Simulation summary

We ran r²SCAN on AlGa4NP4 (R3m) (ε_biax = -3% in the (0001) plane) and found that its E_strain is 24.05 meV/atom and its mean in-plane stress σ∥ (positive = tensile) is -7.377 GPa.
We ran r²SCAN on In2Ga3Al3As8 (P3m1) (-0.8% biaxial strain in the (10-10) plane) and found that its E_strain is 1.500 meV/atom and its mean in-plane stress σ∥ (positive = tensile) is -1.204 GPa.
We ran MACE-MPA-0+D3(BJ) (machine-learned potential) on Ac2SiI2 (P-3m1) (ε_biax = +2% in the (0001) plane) and found that its E_strain is 5.354 meV/atom and its mean in-plane stress σ∥ (positive = tensile) is 1.118 GPa.
We ran r²SCAN on La2AsPO8 (I-4) (under uniaxial strain of +2% in the [100] direction) and found that its E_strain is 1.620 meV/atom and its uniaxial normal stress (compression negative) is 2.057 GPa.
When Y2NiZn (P21/m) (under uniaxial strain of +1.6% in the [001] direction) is calculated with MACE-MPA-0 (machine-learned potential), the E_strain is 0.472 meV/atom and the uniaxial normal stress (compression negative) is 0.439 GPa.
We ran PET-OMat-S (machine-learned potential) on fcc Au (under uniaxial strain of -1.2% in the [110] direction) and found that its E_strain is 0.111 meV/atom and its uniaxial normal stress (compression negative) is -0.222 GPa.
When CrPt7 (I4/mmm) (under uniaxial strain of +1.5% in the [001] direction) is calculated with SevenNet-l3i5 (machine-learned potential), the E_strain is 1.476 meV/atom and the uniaxial normal stress (compression negative) is 2.084 GPa.
When Ga3AlPAs3 (Pmm2) (under uniaxial strain of -3% in the [100] direction) is calculated with PET-OMat-S (machine-learned potential), the E_strain is 7.353 meV/atom and the uniaxial normal stress (compression negative) is -3.485 GPa.
We ran PET-OMat-S (machine-learned potential) on V2Cr2Al5 (Immm) (-1% biaxial strain in the (001) plane) and found that its E_strain is 2.157 meV/atom and its mean in-plane stress σ∥ (positive = tensile) is -2.450 GPa.
When Fe5Pt4Ni (Pmmm) (+3.6% biaxial strain in the (001) plane) is calculated with MACE-MPA-0 (machine-learned potential), the E_strain is 36.94 meV/atom and the mean in-plane stress σ∥ (positive = tensile) is 11.94 GPa.
When HgCdSeTe (P3m1) (+2.4% uniaxial strain along [1-100]) is calculated with r²SCAN, the E_strain is 1.943 meV/atom and the uniaxial normal stress (compression negative) is 0.903 GPa.
We ran PET-OMat-S (machine-learned potential) on Heusler MnCo2Si (ε_biax = +1% in the (111) plane) and found that its E_strain is 2.927 meV/atom and its mean in-plane stress σ∥ (positive = tensile) is 4.224 GPa.